First-principles data

formula & case & method & remark & result \\
\hline
baddeleyite-type hafnium oxide & Cr incorporated on the Hf sublattice (Cr_{Hf}), charge 0, spin 1, about C1 symmetry, nucleus: Cr with 6 O at 1.80 to 2.28 Å, part of the defect and with the most spin & HSE06 hybrid DFT & not checked against measurements & ⁵³Cr quadrupole coupling constant 23.8 MHz; asymmetry parameter of the electric-field-gradient (EFG) tensor 0.60 \\
wurtzite gallium nitride & Cr incorporated on the Ga sublattice (Cr_{Ga}), charge 0, spin 3/2, about C1 symmetry, nucleus: Cr with 4 N at 1.95 to 1.99 Å, part of the defect and with the most spin & DD-PBE0 on HSE06 geometries & not checked against measurements & ⁵³Cr quadrupole coupling constant -28.3 MHz \\